Simulation summary

With DFT (LDA), we obtain for Mg₂TeSe [P4/mmm] a volume of 22.4 Å³ per atom.

Calculations on ZrRhNiCu [Pmmm] with DFT-PBEsol yield a volume of 13.8 Å³ per atom.

Calculations on Cd₃Hg₂S₂Te₃ [Imm2] with hybrid DFT (HSE06) yield a volume of 31.1 Å³ per atom.

With Tersoff (force field), we obtain for Si₅C [P3m1] (biaxially strained by -1.6% in the (0001) plane) a volume of 15.9 Å³ per atom.

Calculations on CaSnPbTe3 [Imm2] with DFT (LDA) yield a volume of 31.2 Å³ per atom.

Calculations on LaYO₃ [P3̄m1] (external pressure of 2.5 GPa) with DFT (r2SCAN) yield a volume of 14.7 Å³ per atom.

Calculations on Sc2HfInC [P4/mmm] with DFT-PBEsol yield a volume of 18.0 Å³ per atom.

Calculations on MnPd₂ [Immm] with DFT (r2SCAN) (remark: not the ground state) yield a volume of 15.1 Å³ per atom.